| formula | symmetry | method | remark | E_f [eV atom⁻¹] |
|---|---|---|---|---|
| YNbN2 | P63/mmc | TPSS | doubtful: it includes the strain energy of another functional's geometry | -1.56 |
| Cd4Cl3FAt4 | I-42m | PET-MAD-S 1.6+D3(BJ) (machine-learned potential) | - | -0.99 |
| CCoCuY2 | P4/mmm | hybrid DFT (HSE06) | - | -0.26 |
| Co7Cu | Fm-3m | DFT (r2SCAN) | - | 0.04 |
| Ge2InS4ScSe | Cm | DFT (PBEsol) | - | -0.76 |
| LaLiTe2 | R-3m | SevenNet-l3i5 (machine-learned potential) | - | -1.39 |
| Hf2ZrTiN4 | Pmm2 | hybrid DFT (HSE06) | doubtful: it includes the strain energy of another functional's geometry | -1.77 |
| PbHg4Se5 | I-4m2 | DFT (r2SCAN) | - | -0.27 |